Within r²SCAN ΔSCF, the nitrogen–hydrogen complex (N_O–H_i) in rutile germanium dioxide [P42/mnm] (charge 0, atom: O with 3 Ge at 1.89 to 1.94 Å, 2.0 Å from the defect) (remark: such values missed their lab check) is found to have a core-level O 1s binding-energy shift (relative to the perfect crystal) of 0.05 eV, an initial-state part of the O 1s shift (relative to the perfect crystal) of 0.14 eV and a final-state (screening) part of the O 1s shift (relative to the perfect crystal) of -0.09 eV.